Computed values

ScZnAl [Immm, orthorhombic] | r2SCAN meta-GGA | ⟨V_Bader⟩(Sc) 12.1 Å^3 | ⟨V_Bader⟩(Zn) 22.4 Å^3 | ⟨V_Bader⟩(Al) 18.6 Å^3
Zr6N5 [C2/m, monoclinic] | r2SCAN meta-GGA | ⟨V_Bader⟩(Zr) 13.7 Å^3 | ⟨V_Bader⟩(N) 12.6 Å^3
Zr2TiC3 [P-3m1] | r2SCAN meta-GGA | ⟨V_Bader⟩(Zr) 11.2 Å^3 | ⟨V_Bader⟩(Ti) 8.4 Å^3 | ⟨V_Bader⟩(C) 13.9 Å^3
Sr5Ca4Mg2 [Pbam] | r2SCAN meta-GGA | ⟨V_Bader⟩(Sr) 32.4 Å^3 | ⟨V_Bader⟩(Ca) 51.5 Å^3 | ⟨V_Bader⟩(Mg) 65.1 Å^3
CeCoGeH [P4/nmm, tetragonal] | r2SCAN meta-GGA | ⟨V_Bader⟩(Ce) 19.7 Å^3 | ⟨V_Bader⟩(Co) 13.6 Å^3 | ⟨V_Bader⟩(Ge) 20.1 Å^3 | ⟨V_Bader⟩(H) 8.0 Å^3
MnFe6Co [R-3m, rhombohedral] | r2SCAN meta-GGA | ⟨V_Bader⟩(Mn) 11.5 Å^3 | ⟨V_Bader⟩(Fe) 12.0 Å^3 | ⟨V_Bader⟩(Co) 12.3 Å^3
La4PdSe2S [P2/m] | r2SCAN+rVV10 | ⟨V_Bader⟩(La) 23.2 Å^3 | ⟨V_Bader⟩(Pd) 33.0 Å^3 | ⟨V_Bader⟩(Se) 32.6 Å^3 | ⟨V_Bader⟩(S) 28.7 Å^3
Y2BiRuO8 [Cmmm, orthorhombic] | r2SCAN meta-GGA | ⟨V_Bader⟩(Y) 12.4 Å^3 | ⟨V_Bader⟩(Bi) 14.3 Å^3 | ⟨V_Bader⟩(Ru) 10.2 Å^3 | ⟨V_Bader⟩(O) 14.3 Å^3